clean Si(001)-2×1, strained by +1.5% in its plane, neutral C atom on Si's site, 2.44 nm² cell | r2SCAN+rVV10 (remark: this method missed its lab check) | segregation energy from the ninth atomic layer to the top atomic layer (negative if favourable): -1.02 eV | segregation energy from the ninth atomic layer to the second atomic layer (negative if favourable): -0.20 eV | segregation energy from the ninth atomic layer to the third atomic layer (between the dimer rows) (negative if favourable): 0.50 eV | segregation energy from the ninth atomic layer to the third atomic layer (under a dimer row) (negative if favourable): -0.71 eV | segregation energy from the ninth atomic layer to the fourth atomic layer (between the dimer rows) (negative if favourable): 0.34 eV | segregation energy from the ninth atomic layer to the fourth atomic layer (under a dimer row) (negative if favourable): -0.70 eV
SiMe3(NHSiMe3) adsorbed on bare Cu(111), coverage 0.67 per nm², intact | rev-vdW-DF2 (remark: the same calculation in r2SCAN+rVV10 missed its lab check) | adsorption energy E_ads (negative = exothermic): -0.61 eV
clean monoclinic HfO₂(-111) surface, O atom (bonded to H and C, and to Hf of the surface) of intact adsorbed acetic acid, coverage 0.76 per nm² | PBEsol ΔSCF on r2SCAN+rVV10 geometries (remark: its lab check passed, but had no case like this; at best metastable, as a reacted form is lower) | O 1s binding energy (referenced to the vacuum level of the adsorbate-free surface, calibrated to one measured line): 538.11 eV | oxygen 1s core-electron binding energy shift (ΔCEBE) from the same level in the substrate: 2.46 eV
CHC-covered Al-terminated θ-CuAl₂(001), 1.46 nm² cell | r2SCAN+rVV10//rev-vdW-DF2 (remark: not checked against measurements; the surface itself rearranges) | E_form per adsorbate (mean, 2.7 nm⁻², reference states CH₄(g), H₂(g)): 3.59 eV | E_form per adsorbate (mean, 6.2 nm⁻², reference states CH₄(g), H₂(g)): 3.60 eV | E_form per adsorbate (mean, 10.9 nm⁻², reference states CH₄(g), H₂(g)): 4.04 eV
amorphous SiO2 with 4.1 OH per nm², band of the bend of OH bonded to Si (mixed with the Si-O stretch of OH bonded to Si; motion of the slab's own bonds; the 4th highest in wavenumber of 4 such; one mode per cell) at the reacting site before the step O-H* + SiMe2(NMe2)2 → O-SiMe(NMe2)2* + CH4, 1.5 nm² cell | PBEsol (remark: not checked against measurements; one small patch, and a learned potential made the glass; less sure, as it couples to atoms that were held; rough, from few k-points) | absolute IR intensity A per cell (E ∥ surface, both directions summed): 360 km/mol
OH⁻ attack on a Ga(OH)₂(H₂O)-PH₂ cluster representing GaP with Ga–P bond rupture in aqueous medium, no further explicit waters, etchant at 1 mol/L, an alternative to the lowest path found, hydrolysis | DLPNO-CCSD(T)/CBS//B3LYP-D4 plus ωB97M-V/SMD solvation (remark: this method missed its lab check; the metal has fewer neighbors than in many solids, so may react far more easily than its film; the metal may hold too few waters; with so few waters the separated reactants lie too high, so the etchant seems too reactive; ωB97M-V's barriers on metals are below measured ones) | Gibbs free energy of activation ΔG‡ at 25 °C for the greatest climb from the reactants or any previously reached minimum: 125.6 kJ mol⁻¹
clean germanium (001) surface with a 2×1 reconstruction, reaction AsH3(g) → AsH2* + H* (dissociative adsorption; AsH2 goes to the Ge atom and H to the Sn atom) at neighbouring atoms of two dimers in one row (bare Ge and bare Sn), 2.56 nm² cell | rev-vdW-DF2//r2SCAN+rVV10 (remark: not checked against measurements) | ΔE_rxn from the separated reactants to the product: -0.82 eV
lutetium silver silicide LuAgSi in P-62m, r2SCAN structure | r2SCAN+SOC + Boltzmann transport with a constant relaxation time (remark: the same calculation in r2SCAN missed its lab check on Hall coefficients for a constant mean free path; so anisotropic that a polycrystal's value can lie far from the mean) | ordinary RH at 295 K (H ∥ a, low-field limit, negative if electron-like): -46.8 ×10⁻¹⁰ m³/C | normal Hall coefficient at 295 K in a weak magnetic field parallel to c (negative for n-type conduction): 59.0 ×10⁻¹⁰ m³/C | ordinary Hall effect (OHE) coefficient averaged over orientations at 295 K (weak field, negative for electrons): -11.5 ×10⁻¹⁰ m³/C
Ru-Ti compound RuTi in Pm-3m, molybdenum diffusion via vacancies, on Ru's site, paired with a vacancy of Ru | PBEsol on r2SCAN geometries (remark: the same calculation in r2SCAN missed its lab check; an upper bound) | Ea for diffusion at constant cv: 4.27 eV
hydroxylated m-ZrO₂(-111) surface (4.5 bridging OH/nm²), reaction O-H* + Hf(MeCp)2Me(OMe) → O-Hf(MeCp)2Me* + MeOH (Hf(MeCp)2Me(OMe) = methoxo(methyl)bis(methylcyclopentadienyl)hafnium), 1.33 nm² cell, gas at 10 Pa | transition-state theory on optB88-vdW//r2SCAN+rVV10 (remark: r2SCAN+rVV10 missed its lab check on sticking probabilities; a lower path may exist; includes a rearrangement of the surface) | log10 of net reaction events per site per second at 150 °C, disregarding competing reactions: 4.1 | log10 of net reaction events per site per second at 250 °C, disregarding competing reactions: 4.0 | log10 of net reaction events per site per second at 350 °C, disregarding competing reactions: 3.6 | log10 of net reaction events per site per second at 450 °C, disregarding competing reactions: 2.7
amorphous-phase Na₂Si₂O₅, reaction Na-O + H2O → Na-OH + H-O of one molecule with one Na-O bond, at one 2.2 Å bond picked as typical, with the attacked Na bonded to 6 O, and the leaving O to 1 Si and 3 Na at angles of 93°, 103° and 124° to the bond | transition-state theory on r2SCAN+rVV10 (remark: not checked against measurements; a learned potential made the glass; other bonds change too; may be several orders of magnitude too high; the search is unsure in glasses with a metal; the attacked bond doesn't fully break; no tunnelling or back reaction) | log10 of the number of reactions per bond per second at 25 °C when equilibrated with the gas at 1 bar: -6.8
shorted metal-ferroelectric-metal structure of Pca2_1 Hf₀.₅Zr₀.₅O₂(001) with Mo(110) as top and bottom electrodes, 8 cation planes thick, ordered alloy, bcc Mo strained to fit the film, single domain, polarization counted from cubic fluorite, with Si in place of all the outermost cations at its top interface, polarized away from the top interface | r2SCAN+rVV10 (remark: not checked against measurements) | Φn(top interface) − Φn(stoichiometric top interface): -0.13 eV
supported Sb_3 cluster on a single layer of MoS₂, lowest form found, unreacted with the surface | r2SCAN+rVV10 (remark: this method missed its lab check) | Eb/n relative to isolated adatoms (positive = attractive): 1.67 eV | energy cost of splitting off one atom as an isolated adatom: 2.38 eV | per-atom atomisation energy of the adsorbed cluster into gas-phase atoms, leaving the clean slab: 1.94 eV
Σ75 (7-51)[11-2] symmetric tilt grain boundary in CsCl-type NiAl | r²SCAN (remark: not checked against measurements; the cut leaves faces that lie above the crystal's plain ones; may depend on the cell's size) | work of separation of the interface: 2.93 J/m2
cobalt (Co) in Fm-3m, Ni_Co | PBEsol | local magnetic moment on the solute atom: 0.7 Bohr magnetons | defect-induced magnetic moment change ΔM: -1.0 Bohr magnetons
BN in F-43m, O on N's site, net spin 1 μB at charge 0 and 0 μB at charge -1 | HISS (remark: one charge is never the lowest (negative U); this method missed its lab check) | (0/-1) charge transition level above the VBM: 5.88 eV | (0/-1) charge transition level below the CBM: 0.78 eV